Simulation summary

[r²SCAN+rVV10] hydroxylated α-cristobalite SiO2(101) (4.9 OH/nm², single silanols), etch step (*O)SnF3 + HF(g) + H2O(g) → *OH + H2O(g) + SnF4(g) (HF breaking the last Sn-O back bond, with H2O as the proton's relay; once the site has reacted with 2 HF; Sn in place of the reacting Si atom; the site also has a dative bond to *OH), supercell cross-section 1.63 nm² (remark: a lower adsorbed state, with the proton already passed, may exist; a proton is already shared or passed in the adsorbed state): zero-point vibrational energy (ZPVE) correction to the coadsorption energy of the two unreacted molecules = 0.16 eV